DFT results

| compound | space group | method | result |
|---|---|---|---|
| TaNbMoCr | #216 | DFT (r2SCAN) | electron occupation of the 5d subshell per tantalum atom 3.9; mean energy of the filled tantalum 5d states measured from the Fermi level -2.10 eV; electron occupation of the 4d subshell per niobium atom 4.2; mean energy of the filled niobium 4d states measured from the Fermi level -2.14 eV; electron occupation of the 4d subshell per molybdenum atom 5.4; mean energy of the filled molybdenum 4d states measured from the Fermi level -2.08 eV |
| Cs₂RbKV₂O₇ | #12 | DFT (r2SCAN) | electron occupation of the 3d subshell per vanadium atom 3.0; occupied V 3d band center relative to the valence band maximum -2.48 eV; electron occupation of the 2p subshell per oxygen atom 4.9; occupied O 2p band center relative to the valence band maximum -1.47 eV |
| Ni₄Pt | #87 | DFT (r2SCAN) | electron occupation of the 3d subshell per nickel atom 8.8; mean energy of the filled nickel 3d states measured from the Fermi level -2.24 eV; electron occupation of the 5d subshell per platinum atom 9.0; mean energy of the filled platinum 5d states measured from the Fermi level -4.15 eV |
| LaNi₃As₂ | #12 | DFT (r2SCAN) | electron occupation of the 5d subshell per lanthanum atom 2.3; mean energy of the filled lanthanum 5d states measured from the Fermi level -2.85 eV; electron occupation of the 4f subshell per lanthanum atom 0.2; mean energy of the filled lanthanum 4f states measured from the Fermi level -1.93 eV; electron occupation of the 3d subshell per nickel atom 8.9; mean energy of the filled nickel 3d states measured from the Fermi level -1.92 eV |
| C₆H₁₄O₂S₂ | #2 | r²SCAN+rVV10 | electron occupation of the 2p subshell per carbon atom 3.2; occupied C 2p band center relative to the valence band maximum -5.11 eV; electron occupation of the 1s subshell per hydrogen atom 0.7; occupied H 1s band center relative to the valence band maximum -5.52 eV; electron occupation of the 2p subshell per oxygen atom 4.8; occupied O 2p band center relative to the valence band maximum -2.90 eV |
| Rb₂CuAuF₆ | #139 | DFT (r2SCAN) | electron occupation of the 2p subshell per fluorine atom 5.7; occupied F 2p band center relative to the valence band maximum -4.26 eV |
| Gd3Cu2Ge4 | C2/m | DFT (r2SCAN) | electron occupation of the 4s subshell per germanium atom 1.3; mean energy of the filled germanium 4s states measured from the Fermi level -9.10 eV; electron occupation of the 4p subshell per germanium atom 3.1; mean energy of the filled germanium 4p states measured from the Fermi level -3.03 eV |
| KMgPuBr₆ | #163 | r²SCAN+U | electron occupation of the 3p subshell per potassium atom 6.0; occupied K 3p band center relative to the valence band maximum -12.76 eV; electron occupation of the 6d subshell per plutonium atom 1.8; electron occupation of the 5f subshell per plutonium atom 5.2; occupied Pu 5f band center relative to the valence band maximum -0.58 eV; electron occupation of the 4p subshell per bromine atom 5.5 |